Computed values

[DFT (r2SCAN)] NiPd2Be3 [P-3m1]: net magnetization = 0.00 μB per atom
[DFT (r2SCAN)] K2NaCu3As2 [R3m]: net magnetization = 0.00 μB per atom
[DFT (r2SCAN)] Ra2SrI6 [Immm]: net magnetization = 0.00 μB per atom
[DFT (r2SCAN)] KICl2 [R-3m]: net magnetization = 0.00 μB per atom
[hybrid DFT (HSE06)] Na4TiS4 [I-42m]: net magnetization = 0.00 μB per atom
[r2SCAN+rVV10] Sn(OH)2 [Fdd2]: net magnetization = 0.00 μB per atom
[DFT (r2SCAN)] Ga3Al4Si3As6 [R3m]: net magnetization = 0.00 μB per atom
[r2SCAN+D4] NbSF3 [Imm2]: net magnetization = 0.00 μB per atom
[DFT (r2SCAN)] Ca2MgGa2N4 [Cm]: net magnetization = 0.00 μB per atom
[DFT (r2SCAN)] Ca6Y2NiGe [Amm2]: net magnetization = 0.08 μB per atom
[DFT (r2SCAN)] ThW2Al20 [Fd-3m]: net magnetization = 0.00 μB per atom
[r2SCAN+U] Li3CrF4 [P4/mmm] (remark: the magnetic order is undecided): net magnetization = 0.03 μB per atom
[rev-vdW-DF2] GaBS2 [P3m1]: net magnetization = 0.00 μB per atom
[r2SCAN+rVV10] TaNiPt2 [I4/mmm]: net magnetization = 0.00 μB per atom
[DFT-PBEsol] Li2Ge4Sb3 [R-3m]: net magnetization = 0.00 μB per atom
[DFT (r2SCAN)] Hf3B2N2 [R-3m]: net magnetization = 0.00 μB per atom